First-principles data

## HfZrO4 [Pc], (010) surface, 15.1 Å film
HSE06@PBE results
ionization potential: 8.2 eV